| Compound | Case | Theory | Remark | Result |
|---|---|---|---|---|
| amorphous In-Ga oxide (In:Ga = 1:5) | Ga atom (neighbours O at 1.78, 1.84, 1.88 and 1.95 Å; nearest metal Ga at 2.76 Å; 2.45 Å from the defect) at an O vacancy (charge +2; the missing O was bonded to 1 In and 2 Ga; nearest metals Ga at 2.1 Å, Ga at 2.4 Å, In at 2.5 Å, Ga at 3.6 Å and Ga at 3.6 Å) | LAK on r²SCAN geometries | such values missed their lab check; a learned potential made the glass; includes a lasting rearrangement of the glass | quadrupole coupling C_Q of ⁷¹Ga 26.9 MHz; field-gradient asymmetry η 0.67 |
| amorphous gallium zinc oxide with an atomic Ga:Zn ratio of 5:1 | Ga atom (bonded to 4 O; to 5 O without the defect; 3.95 Å from the defect) at an O vacancy (charge 0; the missing O was bonded to 3 Ga and 1 Zn; nearest metals Ga at 1.4 Å, Ga at 1.8 Å, Zn at 2.6 Å, Ga at 2.8 Å and Ga at 3.5 Å) | HSE06 on r²SCAN geometries | such values missed their lab check; a learned potential made the glass; includes a lasting rearrangement of the glass | quadrupole coupling C_Q of ⁷¹Ga 11.2 MHz |
| a-Ga2O3 | Ga atom (neighbours O at 1.84, 1.84 and 1.94 Å; H at 1.54 Å; nearest metal Ga at 2.92 Å; 1.54 Å from the defect) at an O vacancy with one H 3.0 Å away (charge -1; as H on metal; the missing O was bonded to 3 Ga; the metals nearest to the vacant site are Ga at 1.5 Å, Ga at 1.8 Å, Ga at 2.3 Å, Ga at 3.2 Å and Ga at 3.5 Å) | HSE06 on r²SCAN geometries | such values missed their lab check; a learned potential made the glass; metals trap two of the electrons | quadrupole coupling C_Q of ⁷¹Ga -25.3 MHz; field-gradient asymmetry η 0.71 |
| a-InGaZnO (In:Ga:Zn = 2:3:1) | Ga atom (bonded to 5 O; to 6 O without the defect; 2.52 Å from the defect) at an O vacancy holding two H (charge 0; as two H on metals; the missing O was bonded to 1 In and 2 Ga; nearest metals Ga at 2.0 Å, In at 2.1 Å, Ga at 2.5 Å, In at 3.0 Å and Ga at 3.4 Å) | HSE06 on r²SCAN geometries | such values missed their lab check; a learned potential made the glass | quadrupole coupling C_Q of ⁷¹Ga 20.1 MHz |
| amorphous indium gallium oxide with an atomic In:Ga ratio of 1:2 | Ga atom (bonded to 5 O; 3.66 Å from the defect) at an O vacancy holding one H (charge -1; as H on metal; the missing O was bonded to 3 In and 1 Ga; nearest metals Ga at 1.8 Å, In at 2.2 Å, In at 2.4 Å, In at 2.7 Å and Ga at 2.8 Å) | LAK on r²SCAN geometries | such values missed their lab check; a learned potential made the glass; metals trap two of the electrons, and in HSE06 such forms are almost never as stable as charge +1; includes a lasting rearrangement of the glass; the sign means little, as η is near 1 | quadrupole coupling C_Q of ⁷¹Ga 8.6 MHz |
| amorphous gallium zinc oxide with an atomic Ga:Zn ratio of 2:1 | Ga atom (bonded to 5 O; 3.50 Å from the defect) at an O vacancy (charge 0; the missing O was bonded to 2 Ga and 1 Zn; nearest metals Ga at 1.4 Å, Zn at 1.7 Å, Ga at 1.8 Å, Zn at 3.3 Å and Ga at 3.5 Å) | LAK on r²SCAN geometries | such values missed their lab check; a learned potential made the glass | quadrupole coupling C_Q of ⁷¹Ga 16.8 MHz |
| amorphous gallium zinc oxide with an atomic Ga:Zn ratio of 1:1 | Ga atom (with a share of the trapped electrons; neighbours O at 1.87, 1.93 and 1.97 Å; nearest metal Ga at 2.58 Å; 2.96 Å from the defect) at interstitial H (charge -1; as a hydroxyl; nearest metals Zn at 2.6 Å, Ga at 2.6 Å, Zn at 2.7 Å, Zn at 2.8 Å and Ga at 2.9 Å) | HSE06 on r²SCAN geometries | such values missed their lab check; a learned potential made the glass; metals trap two of the electrons | quadrupole coupling C_Q of ⁷¹Ga 33.4 MHz; field-gradient asymmetry η 0.46 |
| a-InGaZnO (In:Ga:Zn = 1:4:1) | Ga atom (bonded to 4 O; to 5 O without the defect; 2.30 Å from the defect) at an O vacancy with one H 3.1 Å away (charge -1; as H on metal; the missing O was bonded to 3 Ga; the metals nearest to the vacant site are Ga at 1.6 Å, Ga at 2.3 Å, Ga at 2.6 Å, Ga at 3.0 Å and Zn at 3.2 Å) | LAK on r²SCAN geometries | such values missed their lab check; a learned potential made the glass; it may ionize in a larger cell; metals trap two of the electrons, and in HSE06 such forms are almost never as stable as charge +1; includes a lasting rearrangement of the glass | quadrupole coupling C_Q of ⁷¹Ga -12.0 MHz |